Relaxed structures from a DFT study of the reaction Si-N + H2 → Si-H + H-N of one molecule with one Si-N bond in hydrogenated amorphous silicon carbonitride (SiCN:H) with 21% H (modelled as Si46N32C26H28)

They can include metastable forms, forms that only their symmetry keeps from distorting, and reference structures, such as a clean host or a free molecule. Many lattices were held, and may come from another functional. Learned potentials proposed many of the starting structures, and made any amorphous part.

A cell of the film with the gas or its products, at a minimum along the reaction's path (26 C, 30 H, 32 N and 46 Si atoms), relaxed in r2SCAN+rVV10:
134
Lattice="11.2932 -0.0652 0.0186 -0.0687 11.1147 0.2766 0.0202 0.2723 11.0325" pbc="T T T"
N 8.837 1.562 0.189
N 8.252 5.836 0.397
C 5.571 1.407 0.496
Si 1.489 2.764 0.461
N 2.699 10.995 0.525
Si 6.937 9.143 0.587
C 5.257 9.824 0.745
Si 9.913 2.868 0.776
C 4.572 4.488 0.807
Si 2.944 5.456 0.879
N 11.098 10.881 0.863
H 10.868 7.294 0.98
N 11.217 6.36 1.183
Si 4.322 8.239 1.154
H 9.205 8.959 1.177
C 8.548 9.845 1.225
C 6.003 7.344 1.378
N 0.121 2.347 1.477
Si 4.603 2.74 1.498
C 2.844 2.254 1.556
Si 5.748 0.055 1.83
Si 2.809 0.461 1.92
Si 5.638 5.412 1.906
Si 0.036 0.699 2.128
H 10.576 4.29 2.101
Si 8.368 5.374 2.081
C 9.569 3.936 2.25
N 6.985 4.403 2.292
H 2.517 2.764 2.473
N 3.509 8.344 2.706
C 2.28 5.749 2.796
Si 0.418 6.183 2.782
N 1.445 0.125 2.908
Si 8.553 10.623 2.965
N 8.047 6.854 3.051
C 4.201 11.132 3.157
N 6.965 11.108 3.169
C 9.935 0.758 3.299
C 5.067 2.772 3.326
H -0.001 4.892 3.292
Si 6.326 7.364 3.274
C 5.031 6.016 3.481
Si 9.777 2.633 3.616
Si 6.842 3.292 3.622
Si 3.463 6.893 3.653
H 1.811 3.197 3.897
Si 4.113 9.466 3.87
C 10.76 7.231 4.016
H 11.221 8.229 4.081
N 5.775 8.804 4.127
Si 4.564 1.215 4.29
N 8.192 2.541 4.253
Si 4.843 4.379 4.336
Si 2.211 4.557 4.283
Si 8.911 7.607 4.34
C 8.725 9.522 4.492
N 6.358 4.221 4.947
Si 6.825 10.018 4.92
Si 1.77 11.047 4.895
N 2.826 9.658 5.076
C 2.957 1.266 5.288
N 10.499 3.019 5.309
N 1.081 5.173 5.33
Si 9.727 10.969 5.297
C 5.839 0.352 5.366
H 2.51 2.245 5.417
N 3.574 4.472 5.437
N 3.404 7.149 5.45
Si 0.041 6.534 5.566
N 7.946 6.812 5.643
H 6.61 1.054 5.7
Si 8.841 2.631 5.852
C 0.201 11.017 5.948
H 0.281 0.945 6.039
Si 7.081 5.277 5.964
H 3.207 0.919 6.304
N 8.913 0.887 6.349
H 7.624 7.551 6.281
Si 2.544 8.442 6.269
H 7.072 9.444 6.319
Si 0.257 4.085 6.365
N 8.186 4.076 6.536
Si 3.891 5.854 6.545
C 0.825 7.858 6.548
H 5.076 8.299 6.533
H 5.279 11.11 6.561
H 0.04 8.586 6.771
H 0.349 10.417 6.851
N 5.693 5.76 6.998
H 5.472 8.761 6.96
C 10.679 5.499 7.074
Si 9.237 4.655 7.707
Si 0.794 6.542 7.845
N 1.181 3.597 7.916
H 6.938 7.816 7.992
Si 8.877 1.073 8.086
C 2.68 6.029 8.071
C 2.97 8.923 8.102
C 9.674 2.776 8.305
H 4.556 3.371 8.334
Si 6.637 6.417 8.292
H 4.008 9.228 8.278
H 2.366 9.824 8.287
H 6.497 0.946 8.535
N 8.215 5.66 8.66
Si 2.513 4.424 8.943
N 7.356 1.21 9.015
Si 0.003 3.098 9.107
H 10.482 10.636 9.136
H 4.389 0.435 9.175
H 9.06 2.887 9.201
N 4.182 3.797 9.187
Si 2.523 7.533 9.339
C 0.638 7.175 9.54
N 9.624 11.086 9.452
H 8.089 8.823 9.557
H 1.071 10.647 9.597
H 11.247 7.962 9.654
N 5.903 6.207 9.817
N 1.082 2.088 10.07
Si 5.422 4.558 10.198
Si 8.441 4.919 10.197
N 7.37 8.557 10.218
N 7.035 3.797 10.3
C 10.3 4.331 10.379
Si 1.238 0.414 10.501
Si 7.193 2.096 10.54
H 4.334 7.015 10.511
Si 4.451 0.356 10.658
Si 0.239 5.788 10.735
C 1.797 4.745 10.789
Si 9.585 0.224 10.918
Si 6.951 7.07 10.911
C 3.407 7.387 10.998

A cell of the film after the reaction (26 C, 30 H, 32 N and 46 Si atoms), relaxed in r2SCAN+rVV10:
134
Lattice="11.2932 -0.0652 0.0186 -0.0687 11.1147 0.2766 0.0202 0.2723 11.0325" pbc="T T T"
N 8.827 1.555 0.208
N 8.261 5.821 0.387
Si 1.488 2.775 0.458
C 5.569 1.391 0.567
Si 6.934 9.139 0.603
N 2.678 11.018 0.588
Si 9.913 2.866 0.767
C 4.571 4.484 0.795
C 5.25 9.823 0.78
Si 2.949 5.467 0.897
N 11.082 10.881 0.876
H 10.895 7.296 1.016
N 11.207 6.349 1.222
Si 4.348 8.257 1.233
H 9.207 8.948 1.178
C 8.547 9.83 1.248
C 6.047 7.343 1.378
N 0.115 2.351 1.456
Si 4.603 2.745 1.523
C 2.839 2.308 1.563
Si 5.641 5.376 1.892
Si 2.766 0.54 1.965
Si 11.281 0.664 2.142
H 10.595 4.265 2.125
Si 8.415 5.323 2.058
C 9.586 3.909 2.25
Si 5.623 11.11 2.173
N 7 4.381 2.271
H 2.507 2.842 2.464
C 2.309 5.774 2.827
Si 0.439 6.188 2.817
N 3.595 8.392 2.814
N 1.388 0.266 2.948
Si 8.545 10.574 3.005
N 8.18 6.752 3.055
Si 6.499 7.223 3.192
N 6.914 10.926 3.218
C 4.128 11.16 3.212
C 9.887 0.759 3.301
H 0.031 4.878 3.296
C 5.057 2.784 3.357
C 5.066 6.007 3.464
Si 9.757 2.626 3.622
Si 6.838 3.302 3.624
Si 3.518 6.912 3.685
H 1.872 3.194 3.943
Si 3.749 9.598 4.046
C 10.806 7.23 4.061
H 0.005 8.276 4.141
N 6.199 8.491 4.248
Si 4.561 1.224 4.339
N 8.174 2.536 4.253
Si 2.23 4.573 4.311
Si 4.859 4.397 4.351
Si 8.958 7.585 4.376
C 8.782 9.522 4.57
N 6.384 4.258 4.938
Si 1.585 11.156 4.949
H 5.709 8.024 5.016
N 2.286 9.603 4.995
Si 6.854 9.991 4.958
H 4.588 9.527 5.24
N 10.475 3.014 5.314
Si 9.695 11.006 5.337
C 5.905 0.407 5.377
C 2.953 1.226 5.359
N 1.084 5.157 5.359
N 3.597 4.521 5.457
N 3.411 7.214 5.469
H 6.679 1.138 5.616
H 2.576 2.22 5.598
Si 0.027 6.502 5.615
N 8.069 6.756 5.705
Si 8.81 2.62 5.855
Si 7.117 5.277 5.984
C 0.105 11.147 6.065
H 3.212 0.785 6.337
H 0.163 1.008 6.29
H 7.716 7.518 6.299
Si 2.423 8.45 6.269
N 8.847 0.904 6.375
Si 0.259 4.058 6.38
H 6.936 9.388 6.38
N 8.161 4.035 6.578
Si 3.898 5.902 6.562
C 0.761 7.82 6.637
H 5.408 11.215 6.62
H -0.034 8.552 6.812
H 0.297 10.404 6.846
N 5.704 5.808 6.979
C 10.679 5.448 7.114
Si 9.228 4.617 7.736
N 1.198 3.578 7.924
Si 0.77 6.515 7.905
H 6.898 7.852 7.989
Si 8.845 1.073 8.113
C 2.683 6.039 8.094
C 3.077 8.888 8.053
H 4.181 8.934 8.094
C 9.671 2.753 8.347
H 4.552 3.355 8.333
Si 6.637 6.441 8.291
H 2.737 9.904 8.302
H 6.47 0.96 8.563
N 8.205 5.662 8.657
Si 2.52 4.424 8.949
N 7.331 1.194 9.055
Si 0.014 3.089 9.114
H 10.461 10.633 9.145
H 4.362 0.445 9.232
N 4.187 3.793 9.183
H 9.102 2.838 9.275
Si 2.546 7.551 9.352
H 8.046 8.862 9.535
N 9.599 11.072 9.466
C 0.651 7.188 9.586
H 1.095 10.63 9.628
H 11.252 7.971 9.679
N 5.902 6.21 9.814
N 1.092 2.082 10.076
Si 5.424 4.557 10.19
Si 8.435 4.909 10.188
N 7.367 8.565 10.224
N 7.027 3.785 10.303
C 10.303 4.337 10.378
Si 1.234 0.412 10.528
Si 7.178 2.085 10.576
H 4.354 7.053 10.568
Si 4.431 0.36 10.713
C 1.798 4.756 10.798
Si 0.241 5.796 10.765
Si 6.968 7.066 10.899
C 3.42 7.415 11.048
Si 9.502 11.328 11.209

A cell of the film with the gas or its products, at a minimum along the reaction's path (26 C, 30 H, 32 N and 46 Si atoms), relaxed in r2SCAN+rVV10:
134
Lattice="10.6766 -0.1583 -0.1676 -0.1569 11.6929 0.0446 -0.16 0.0459 11.3852" pbc="T T T"
Si 6.562 5.172 0.21
H 1.855 7.638 0.227
Si 3.737 9.557 0.209
C 6.698 11.17 0.195
H 2.158 1.472 0.289
C 3.657 11.354 0.319
H 7.454 0.362 0.445
H 1.199 4.741 0.427
Si 4.691 2.995 0.521
N 5.626 6.674 0.476
H 1.409 11.1 0.804
H 10.521 6.999 1.268
C 9.473 7.323 1.284
H 6.987 3.101 1.368
C 6.161 3.827 1.385
Si 9.345 9.137 1.458
N 4.895 9.094 1.569
H 9.836 0.614 1.709
N 3.833 2.14 1.766
Si 6.162 10.337 1.823
Si 3.949 0.417 2.021
H 8.941 6.667 1.972
Si 4.987 7.391 1.973
H 2.607 8.047 1.993
Si 1.028 11.163 2.211
H 2.613 6.336 2.319
H 0.489 1.845 2.411
H 5.94 4.067 2.427
C 7.744 9.507 2.416
C 0.041 0.852 2.525
H 6.27 0.922 2.537
N 0.086 9.729 2.469
H 3.875 2.658 2.649
C 3.138 7.27 2.553
H 6.883 5.999 2.689
C 5.653 0.094 2.929
H 3.823 4.797 2.998
H 8.069 10.298 3.127
N 2.521 11.494 3.147
C 6.269 6.695 3.273
Si 7.419 8.187 3.709
H 1.374 4.325 3.826
Si 10.41 8.962 3.863
N 3.899 4.82 4.013
Si 10.263 0.4 4.106
H 8.59 1.959 4.112
H 0.997 8.428 4.242
N 9.097 7.838 4.259
N 8.693 0.99 4.416
Si 2.905 7.676 4.392
H 1.431 1.977 4.691
Si 5.205 5.819 4.673
N 9.985 10.392 4.687
H 5.524 10.513 4.742
H 6.216 2.08 4.817
Si 2.314 4.926 4.812
Si 2.925 11.202 4.838
Si 5.829 0.648 4.989
N 6.518 8.962 4.953
C 3.288 9.378 5.123
N 0.669 1.593 5.247
N 1.771 6.574 5.197
N 4.341 7.155 5.191
H 5.045 10.692 5.317
H 7.569 6.495 5.601
Si 4.921 8.654 5.625
N 4.18 0.626 5.706
Si 8.79 7.259 5.877
N 1.734 11.127 6.036
Si 8.634 0.859 6.142
H 2.103 2.981 6.214
H 9.455 3.015 6.164
C 7.069 -0.066 6.445
C 2.484 3.987 6.372
C 5.562 5.224 6.425
Si 9.986 9.851 6.363
Si 7.022 9.684 6.484
H 6.515 4.698 6.583
Si 0.866 7.069 6.6
N 0.642 8.8 6.613
Si 2.163 9.602 6.606
Si 1.038 0.699 6.689
N 8.808 2.483 6.747
N 9.96 6.257 6.667
C 10.056 -0.122 6.968
C 8.567 8.824 6.953
Si 4.283 3.982 7.061
H 7.702 5.996 7.32
C 5.551 8.84 7.363
Si 4.099 1.029 7.51
N 4.96 2.504 7.694
Si 5.581 6.851 7.731
Si 2.053 4.735 8.068
C 2.182 1.011 8.202
C 7.343 6.51 8.208
Si 6.951 0.325 8.303
C 1.457 6.476 8.271
C 2.783 9.534 8.349
Si 10.243 5.985 8.428
Si 8.921 2.72 8.457
N 3.643 4.575 8.489
Si 8.251 8.037 8.63
Si 4.595 9.808 8.633
Si 9.842 -0.087 8.762
N 9.129 4.444 8.796
C 5.01 11.613 8.78
N 7.362 1.965 8.892
N 10.125 1.594 9.125
Si 1.945 11.03 9.142
N 8.075 11.061 9.142
Si 2.613 7.761 9.218
Si 5.846 2.704 9.281
N 1.254 3.851 9.297
C 4.426 6.924 9.265
Si 1.136 2.138 9.422
Si 7.65 5.154 9.386
C 9.808 7.475 9.545
N 0.315 10.677 9.521
Si 4.383 5.157 9.834
C 6.055 4.411 9.87
C 7.298 8.392 10.248
N 4.704 9.332 10.319
Si 0.061 9.19 10.437
Si 5.548 7.845 10.471
Si 7.76 10.159 10.596
Si 5.112 0.223 10.65
N 5.082 1.964 10.658
C 1.915 8.521 10.931
Si 1.886 3.906 10.969
N 7.952 5.645 11.016
Si 8.618 7.2 10.994
N 1.619 2.219 11.058
N 3.557 4.349 11.189
N 9.389 9.8 11.254

A cell of the film with the gas or its products, at a minimum along the reaction's path (26 C, 30 H, 32 N and 46 Si atoms), relaxed in r2SCAN+rVV10:
134
Lattice="10.6766 -0.1583 -0.1676 -0.1569 11.6929 0.0446 -0.16 0.0459 11.3852" pbc="T T T"
Si 6.591 5.147 0.209
H 1.883 7.659 0.245
Si 3.772 9.561 0.155
C 6.732 11.2 0.175
H 2.175 1.476 0.299
C 3.69 11.35 0.329
H 7.484 0.396 0.416
H 1.224 4.748 0.448
Si 4.714 2.986 0.528
N 5.638 6.625 0.469
H 1.447 11.091 0.833
H 10.544 6.998 1.275
C 9.497 7.325 1.294
H 7.006 3.077 1.393
C 6.189 3.812 1.392
N 5.028 9.043 1.382
Si 9.375 9.14 1.465
H 9.895 0.621 1.712
N 3.872 2.12 1.781
Si 6.214 10.335 1.766
Si 5.03 7.387 1.948
Si 3.984 0.397 2.04
H 8.964 6.682 1.991
H 2.663 8.148 2.029
Si 1.065 11.155 2.24
H 2.627 6.436 2.317
H 0.544 1.846 2.429
H 5.963 4.075 2.429
C 7.777 9.537 2.41
C 0.088 0.856 2.543
N 0.108 9.732 2.49
H 6.312 0.892 2.594
C 3.179 7.349 2.576
H 3.919 2.644 2.661
H 6.96 6.08 2.719
C 5.693 0.045 2.945
H 3.832 4.834 3.003
H 8.089 10.355 3.094
H 4.323 9.525 3.247
N 2.567 11.457 3.174
C 6.295 6.747 3.285
Si 7.395 8.275 3.74
H 4.864 9.788 3.668
H 1.395 4.346 3.833
Si 10.402 8.979 3.883
N 3.915 4.863 4.017
Si 10.283 0.416 4.118
H 8.6 1.97 4.119
N 9.064 7.886 4.285
H 0.962 8.411 4.287
N 8.707 1 4.418
Si 2.932 7.69 4.436
H 1.445 1.993 4.704
Si 5.234 5.85 4.676
N 9.993 10.413 4.702
H 6.237 2.006 4.802
Si 2.332 4.944 4.824
N 6.467 9.125 4.944
Si 2.962 11.155 4.876
Si 5.879 0.573 4.977
N 1.794 6.588 5.218
N 4.396 7.201 5.187
C 3.245 9.358 5.237
N 0.677 1.621 5.261
H 7.535 6.559 5.627
N 4.273 0.493 5.718
Si 4.916 8.712 5.657
Si 8.78 7.289 5.896
Si 8.646 0.866 6.145
N 1.744 11.155 6.055
H 2.115 2.994 6.223
H 9.455 3.024 6.16
C 7.089 -0.076 6.45
C 2.501 3.998 6.38
C 5.569 5.242 6.431
Si 9.975 9.87 6.379
Si 7.012 9.715 6.495
H 6.523 4.718 6.595
Si 0.866 7.09 6.61
Si 1.048 0.723 6.702
N 8.81 2.492 6.747
N 9.956 6.276 6.665
N 0.619 8.82 6.655
Si 2.129 9.626 6.661
C 10.066 -0.102 6.978
C 8.552 8.848 6.968
Si 4.297 3.993 7.068
H 7.708 6.012 7.331
C 5.567 8.837 7.379
Si 4.14 1.012 7.507
N 4.978 2.506 7.676
Si 5.589 6.87 7.752
Si 2.07 4.745 8.079
C 2.203 1.027 8.211
C 7.351 6.522 8.222
Si 6.971 0.33 8.31
C 1.464 6.485 8.273
Si 10.249 5.998 8.429
C 2.782 9.557 8.377
Si 8.936 2.73 8.457
N 3.661 4.576 8.503
Si 8.252 8.053 8.646
Si 4.603 9.822 8.604
Si 9.86 -0.07 8.772
N 9.143 4.454 8.791
C 5.031 11.622 8.776
N 7.38 1.968 8.895
N 10.143 1.612 9.13
N 8.098 11.067 9.145
Si 2.626 7.767 9.227
Si 1.959 11.052 9.159
Si 5.859 2.706 9.274
N 1.273 3.866 9.315
C 4.436 6.93 9.288
Si 1.157 2.153 9.433
Si 7.666 5.161 9.389
C 9.818 7.489 9.55
N 0.33 10.697 9.536
C 6.075 4.408 9.867
Si 4.402 5.161 9.851
C 7.313 8.398 10.278
N 4.724 9.352 10.262
Si 0.079 9.201 10.44
Si 5.559 7.865 10.502
Si 5.132 0.226 10.644
Si 7.787 10.167 10.6
N 5.095 1.967 10.651
C 1.937 8.528 10.931
Si 1.906 3.911 10.985
N 7.978 5.641 11.02
Si 8.635 7.2 11.006
N 1.631 2.224 11.073
N 3.578 4.342 11.204
N 9.415 9.809 11.264

A cell of the film after the reaction (26 C, 30 H, 32 N and 46 Si atoms), relaxed in r2SCAN+rVV10:
134
Lattice="10.6766 -0.1583 -0.1676 -0.1569 11.6929 0.0446 -0.16 0.0459 11.3852" pbc="T T T"
Si 6.568 5.158 0.204
H 1.851 7.633 0.209
Si 3.724 9.544 0.183
C 6.687 11.162 0.197
H 2.168 1.481 0.307
C 3.643 11.336 0.326
H 1.209 4.757 0.45
H 7.434 0.351 0.47
Si 4.704 2.984 0.536
N 5.625 6.651 0.464
H 1.378 11.145 0.804
C 9.521 7.299 1.263
H 6.995 3.093 1.383
C 6.173 3.824 1.389
H -0.106 7.142 1.38
Si 9.379 9.111 1.437
N 4.889 9.053 1.527
H 9.772 0.608 1.728
N 3.893 2.103 1.792
Si 6.144 10.288 1.786
Si 3.943 0.373 2.041
H 9.014 6.631 1.958
Si 4.984 7.363 1.956
H 2.612 8.033 1.972
Si 0.997 11.198 2.212
H 2.59 6.329 2.325
H 0.414 1.86 2.412
H 5.947 4.073 2.429
C 7.761 9.465 2.357
C -0.018 0.86 2.534
C 3.132 7.257 2.544
N 0.091 9.738 2.47
H 6.254 0.786 2.694
H 3.937 2.616 2.678
H 6.921 5.98 2.683
C 5.61 -0.068 2.971
H 3.836 4.874 3.034
H 8.106 10.276 3.035
N 2.471 11.537 3.156
C 6.31 6.691 3.255
Si 7.493 8.139 3.65
H 1.405 4.397 3.833
Si 10.424 8.96 3.863
N 3.925 4.906 4.047
Si 10.228 0.404 4.12
H 8.466 1.892 4.093
H 0.964 8.364 4.241
N 9.119 7.81 4.251
H 6.504 10.039 4.272
N 8.649 0.95 4.439
Si 2.955 7.713 4.384
H 1.38 2.007 4.699
Si 5.225 5.917 4.683
N 9.963 10.382 4.684
H 6.17 1.837 4.802
Si 2.344 4.964 4.842
N 6.608 9.173 4.82
Si 2.856 11.235 4.854
Si 5.737 0.435 5.111
N 4.491 7.371 5.072
C 3.161 9.42 5.086
N 0.623 1.615 5.257
N 1.87 6.613 5.26
H 5.17 10.551 5.47
H 7.51 6.615 5.606
Si 4.872 8.954 5.562
N 4.089 0.637 5.757
Si 8.798 7.279 5.883
N 1.66 11.15 6.057
Si 8.601 0.871 6.164
H 2.1 2.986 6.203
H 9.426 3.027 6.166
C 2.472 3.99 6.383
C 5.503 5.291 6.432
Si 9.974 9.87 6.365
C 7.071 -0.068 6.523
Si 7.02 9.73 6.539
H 6.463 4.774 6.58
N 9.955 6.256 6.65
Si 0.873 7.082 6.612
N 0.612 8.805 6.627
Si 2.118 9.625 6.601
Si 1 0.735 6.711
N 8.784 2.496 6.756
C 10.025 -0.106 6.978
C 8.552 8.834 6.951
Si 4.267 3.999 7.071
H 7.686 6.003 7.315
C 5.546 8.836 7.319
Si 4.065 1.051 7.528
N 4.95 2.519 7.699
Si 5.557 6.888 7.714
Si 2.038 4.732 8.084
C 2.16 1.033 8.227
C 7.323 6.519 8.2
Si 6.945 0.333 8.349
C 1.441 6.475 8.278
C 2.775 9.543 8.335
Si 10.232 5.981 8.423
Si 8.91 2.727 8.466
N 3.627 4.576 8.507
Si 8.241 8.036 8.63
Si 4.593 9.818 8.608
Si 9.831 -0.08 8.773
N 9.119 4.455 8.787
C 4.992 11.625 8.793
N 7.356 1.973 8.915
N 10.114 1.603 9.14
Si 1.938 11.039 9.141
Si 2.607 7.764 9.21
N 8.072 11.065 9.172
Si 5.833 2.708 9.286
N 1.242 3.86 9.324
C 4.415 6.929 9.263
Si 7.637 5.162 9.377
Si 1.123 2.146 9.452
C 9.801 7.475 9.53
N 0.308 10.677 9.511
Si 4.377 5.162 9.845
C 6.047 4.413 9.87
C 7.295 8.386 10.256
N 4.702 9.334 10.296
Si 0.06 9.186 10.417
Si 5.54 7.843 10.469
Si 7.76 10.151 10.61
Si 5.095 0.218 10.656
N 5.075 1.96 10.662
C 1.909 8.518 10.915
Si 1.888 3.913 10.991
N 7.955 5.64 11.009
Si 8.624 7.191 10.986
N 1.606 2.227 11.091
N 3.561 4.341 11.207
N 9.4 9.784 11.243

A cell of the film with the gas or its products, at a minimum along the reaction's path (26 C, 30 H, 32 N and 46 Si atoms), relaxed in r2SCAN+rVV10:
134
Lattice="11.2786 -0.0256 -0.1867 -0.0251 11.1966 0.0234 -0.1869 0.023 10.8884" pbc="T T T"
N 6.627 1.009 0.193
Si 1.919 2.631 0.224
H 0.182 6.109 0.219
Si 4.741 0.831 0.321
Si 3.678 5.743 0.269
Si 7.102 5.435 0.486
H 2.44 8.006 0.536
C 0.862 1.105 0.621
Si 0.489 4.699 0.584
C 3.477 7.677 0.717
H 1.557 0.293 0.904
Si 9.132 2.957 0.913
N 7.706 3.896 1.006
C 2.342 4.407 1.012
Si 6.994 8.31 1.033
N 7.72 9.913 1.01
H 5.218 4.173 1.116
C 5.291 5.277 1.139
N 10.48 4.004 1.39
N 7.839 6.817 1.407
H 10.57 10.341 1.395
Si 10.761 0.607 1.611
H 4.587 0.968 1.776
H 7.175 3.631 1.835
Si 7.544 0.197 1.855
C 8.995 1.367 1.951
N 5.803 8.493 2.255
H 2.61 1.275 2.357
Si 4.093 8.211 2.418
Si 2.677 3.919 2.783
Si 10.538 4.493 3.047
Si 5.221 5.488 3.004
C 2.766 2.064 3.086
Si 8.173 6.4 3.093
H 9.488 8.984 3.28
N 9.907 6.084 3.379
N 3.425 9.574 3.39
C -0.004 1.029 3.501
N 6.986 5.121 3.476
N 4.194 6.884 3.486
H 3.696 1.869 3.615
Si 9.609 1.771 3.699
C 1.041 4.155 3.737
N 4.118 4.344 3.686
C 6.775 10.785 3.666
Si 6.597 8.84 3.769
N 9.362 3.491 3.883
Si 1.215 2.261 4.06
C 10.082 8.99 4.206
Si 4.791 10.418 4.302
H 7.112 2.728 4.476
C 7.658 7.51 4.476
Si 10.799 10.729 4.518
Si 7.816 4.013 4.584
Si 10.637 7.195 4.552
Si 2.581 9.613 5.027
H 5.54 2.928 5.115
Si 4.347 7.406 5.13
C 5.424 8.903 5.128
C 9.444 0.697 5.206
N 0.946 6.839 5.157
H 5.941 1.199 5.349
Si 1.226 5.134 5.278
Si 7.73 0.013 5.354
H 10.585 3.742 5.426
Si 4.237 4.626 5.417
C 3.673 11.15 5.542
Si 8.848 8.406 5.575
N 5.212 6.009 5.7
C 0.997 10.4 5.678
N 1.381 2.11 5.766
H 4.122 2.427 5.917
C 4.976 3.117 6.034
Si 6.865 6.385 5.963
Si 2.084 0.616 6.104
N 6.623 1.074 6.096
C 11.144 4.401 6.107
N 2.746 5.006 6.12
C 2.993 8.141 6.137
N 9.827 7.05 6.17
C 7.904 4.873 6.321
C 7.953 9.739 6.519
Si 6.275 9.013 6.709
Si 9.727 5.366 6.801
Si 1.456 7.425 6.793
Si 9.818 0.997 7.029
H 3.588 8.567 6.957
Si 0.749 3.019 7.083
Si 5.947 2.16 7.268
N 6.723 7.458 7.334
Si 4.031 10.991 7.34
H 8.489 1.237 7.553
Si 0.664 10.23 7.556
N 5.132 9.756 7.707
N 10.796 2.178 7.775
N 0.693 8.568 7.836
N 10.303 10.699 7.808
C 2.217 0.158 7.934
Si 2.646 4.986 7.894
N 1.378 6.133 7.954
C 4.684 1.275 8.192
C 2.19 3.255 8.2
Si 7.779 4.376 8.246
Si 8.721 10.002 8.205
H -0.126 8.202 8.321
N 9.503 4.581 8.42
N 7.073 2.761 8.454
H 5.408 9.802 8.674
Si 3 1.688 8.755
H 1.135 6.501 8.87
H 4.27 6.501 8.905
H 5.185 0.783 9.024
Si 7.246 7.462 8.985
N 8.754 8.421 8.968
Si 10.247 3.157 9.1
H 1.644 3.546 9.107
H 3.482 8.612 9.143
C 3.815 5.556 9.239
H 6.02 5.683 9.237
N 7.676 11.054 9.233
H 4.601 4.797 9.251
C 7.092 5.655 9.482
Si 7.598 1.561 9.682
H 9.207 8.447 9.886
H 5.632 3.35 10.138
N 9.084 2.378 10.164
H 4.905 3.255 10.246
N 0.365 3.549 10.229
C 6.165 8.395 10.185
Si 4.313 8.739 10.357
H 0.38 0.877 10.472
N 3.184 1.793 10.505
Si 6.573 10.352 10.468
N 4.734 10.431 10.678

A cell of the film after the reaction (26 C, 30 H, 32 N and 46 Si atoms), relaxed in r2SCAN+rVV10:
134
Lattice="11.2786 -0.0256 -0.1867 -0.0251 11.1966 0.0234 -0.1869 0.023 10.8884" pbc="T T T"
Si 1.915 2.661 0.219
H 0.13 6.128 0.245
Si 3.664 5.76 0.269
Si 4.743 0.79 0.378
N 6.666 0.888 0.42
Si 7.123 5.432 0.496
H 2.44 8.029 0.538
C 0.861 1.132 0.628
Si 0.449 4.715 0.589
C 3.473 7.692 0.73
H 1.562 0.315 0.88
Si 9.116 2.95 0.957
N 7.673 3.869 1.009
C 2.308 4.433 0.994
H 5.204 4.179 1.067
C 5.292 5.287 1.103
Si 7.002 8.254 1.11
N 7.743 9.83 1.149
N 10.453 4.017 1.418
N 7.867 6.789 1.437
H 10.611 10.35 1.423
Si 10.776 0.616 1.652
H 4.518 0.875 1.824
H 7.131 3.615 1.833
Si 7.538 0.147 1.949
C 8.998 1.345 1.996
H 2.526 1.289 2.349
N 5.791 8.468 2.306
Si 4.075 8.222 2.449
Si 2.641 3.933 2.755
Si 5.216 5.518 2.969
C 2.726 2.078 3.065
Si 10.518 4.501 3.079
Si 8.179 6.421 3.125
H 9.481 9.027 3.3
N 9.907 6.097 3.423
N 3.419 9.583 3.428
C -0.009 1.038 3.549
N 6.97 5.167 3.467
N 4.171 6.894 3.511
H 3.669 1.853 3.552
N 4.089 4.384 3.599
Si 9.599 1.775 3.746
C 6.765 10.785 3.738
C 1.028 4.167 3.751
Si 6.585 8.854 3.813
N 9.326 3.494 3.905
Si 1.207 2.277 4.091
C 10.077 9.023 4.224
Si 4.784 10.422 4.36
H 6.969 2.869 4.536
C 7.667 7.549 4.499
Si 7.789 4.077 4.594
Si 10.649 7.232 4.573
Si 10.796 10.746 4.57
H 4.857 2.457 4.829
Si 2.577 9.608 5.069
H 6.166 1.391 5.207
N 0.957 6.864 5.177
Si 4.34 7.382 5.162
C 5.414 8.893 5.179
C 9.438 0.708 5.272
Si 4.221 4.6 5.33
Si 1.238 5.156 5.287
Si 7.725 0.025 5.425
H 10.584 3.77 5.447
Si 8.857 8.441 5.604
C 3.65 11.14 5.582
N 5.226 5.961 5.689
C 0.987 10.391 5.73
N 1.36 2.11 5.797
C 4.634 2.917 5.789
Si 6.865 6.435 5.94
H 3.626 2.568 6.032
Si 2.067 0.615 6.141
N 6.66 1.19 6.076
N 2.765 5.031 6.112
C 7.983 5.007 6.239
N 9.874 7.118 6.2
C 3.002 8.139 6.181
C -0.118 4.446 6.309
C 7.945 9.754 6.594
Si 9.757 5.411 6.783
Si 1.457 7.441 6.83
Si 6.263 9.022 6.761
H 3.595 8.567 6.999
Si 9.776 1.005 7.105
Si 5.736 2.264 7.063
Si 0.731 3.026 7.113
N 6.692 7.458 7.365
Si 4.02 11.011 7.376
Si 0.663 10.241 7.61
H 8.449 1.306 7.689
N 10.776 2.189 7.803
N 5.159 9.816 7.764
Si 2.665 4.991 7.887
N 0.719 8.58 7.903
N 10.296 10.701 7.867
C 2.211 0.179 7.979
N 6.403 3.539 8.023
N 1.396 6.137 7.972
Si 7.709 4.614 8.113
C 4.677 1.323 8.175
C 2.177 3.271 8.225
Si 8.765 9.924 8.286
N 9.438 4.567 8.375
H -0.095 8.202 8.388
H 5.485 10.011 8.698
Si 3.009 1.713 8.787
H 5.988 3.436 8.948
H 4.369 6.416 8.927
H 1.161 6.49 8.896
H 5.272 0.931 8.995
H 6.845 1.927 9.035
Si 7.249 7.472 9.02
N 8.806 8.314 8.968
Si 10.186 3.17 9.111
H 1.628 3.597 9.121
H 3.529 8.551 9.13
H 4.567 4.707 9.33
C 3.83 5.516 9.261
H 6.045 5.728 9.301
N 7.809 10.849 9.447
C 7.123 5.714 9.523
H 9.251 8.317 9.892
Si 7.69 1.289 9.957
N 9.071 2.346 10.207
N 0.313 3.577 10.229
C 6.179 8.364 10.256
Si 4.33 8.719 10.357
H 0.334 0.907 10.492
N 3.237 1.832 10.537
Si 6.592 10.231 10.593
N 4.749 10.413 10.677
